Simulation summary

NaSrSb (space group Pnma, #62) / r2SCAN+rVV10 / atomic volume: 31.6 Å³/atom
RaNiMn2O6 (space group Cm, #8) / r2SCAN+U / atomic volume: 13.8 Å³/atom
BaCu2O2 (space group P-3m1) / DFT (r2SCAN) / net magnetic moment μ: 0.00 μB per atom
cubic perovskite CsCaF3 / DFT (PBE) / atomic volume: 19.2 Å³/atom
CaNi2C (space group P6422, #181) / DFT (r2SCAN) / atomic volume: 12.6 Å³/atom
MnFeSiN3 (space group Cc, #9) / DFT (r2SCAN) / formation energy from the elements: -0.72 eV per atom
CsRbGe2Br6 (space group Fm-3m) / HSEsol / formation energy from the elements: -1.16 eV per atom
NaBeP (space group Pnma, #62) / r2SCAN+rVV10 / formation energy from the elements: -0.46 eV per atom